| Formula | Symmetry | Case | experiment | Theory | Remark | Result |
|---|---|---|---|---|---|---|
| InNi2Sb | Fm-3m | external pressure of 8 GPa | - | SCAN | - | density of states within about 0.2 eV of the Fermi level 0.416 states/eV per atom; mean Fermi velocity 4.567 10⁵ m/s |
| Sn2InCuO6 | Amm2 | - | - | r2SCAN meta-GGA | - | volume 13.4 Å³/atom |
| ordered Mg0.5Cd0.5Te | P3m1 | - | - | DFT-LDA | - | bulk modulus 42 GPa |
| NiVHf2 | P4/mmm | - | - | MACE-MPA-0 (machine-learned potential) | - | energy of formation -0.17 eV/atom |
| B2 FeCo | - | - | - | r2SCAN meta-GGA | without LO-TO splitting | top optical phonon 276 cm-1 |
| wurtzite BeO | P63mc | - | shear modulus = 143 GPa (ceramic, not fully dense, 2.84 g/cm3, ultrasonic velocity), Young's modulus = 310 GPa (wurtzite, ceramic, 298 K), C11 = 470 GPa (bromellite), C12 = 126.5 GPa (bromellite, single crystal), C13 = 88 GPa (bromellite), C33 = 491.6 GPa (wurtzite, 298 K, ultrasonic) | SevenNet-0 (machine-learned potential) | - | shear modulus (Hill average) 137.3 GPa; Young's modulus (Hill average) 337.6 GPa; elastic constant C11 404.1 GPa; elastic constant C12 126.6 GPa; elastic constant C13 97.90 GPa; elastic constant C33 415.7 GPa |
| AlAuRb2F6 | Fm-3m | - | - | GW (G0W0@PBEsol) | - | calculated smallest direct gap 4.370 eV |
| GeSi2O6 | C2 | uniaxially strained by +2.4% along [001] | - | DFT (PBE) | - | mean electron mass 0.53 m_e |